Compound  Space group  System  Method  Remark  Result
Mo2Ru3Ni  P-6m2  W substituting for Mo, 12.5% W  DFT-PBEsol  -  cell length a 2.724 Å; c lattice constant 12.74 Å; avg. dopant–NN distance (12 neighbors) 2.704 Å; relative change in volume per atom 0.234 %
WNi3Zn2  P4/mmm, #123  (101)-oriented surface, 10.3 Å thick  DFT-HSE06  -  near-Fermi-level density of states (DOS, window half-width ≈ 0.2 eV) 0.400 states/eV per atom
InSnBi  I4mm, #107  -  DFT-PBEsol  -  volume per atom 27.6 A^3/atom
D019 Fe3Ge  -  (10-10)-oriented surface, 13.1 Å thick  DFT-HSE06  doubtful: it includes the strain energy of another functional's geometry  surface formation energy 1.32 J/m²
WRu2Zn  P4/mmm, #123  (110)-oriented surface, 6.5 Å thick  DFT-HSE06  -  vacuum work function 4.89 eV
VWMo2Si8  Cmm2, #35  -  HISS+SOC  -  computed bandgap 0.00 eV
marcasite-type RuN2  -  vanadium substitutional on ruthenium, 1/8 substitution  MS-PBEl  doubtful: it includes the strain energy of another functional's geometry  energy of substitution -1.72 eV
Sc2InN3  C2/c  (010) surface, 9.6 Å film  r²SCAN+rVV10  -  E_vac − E_VBM 4.41 eV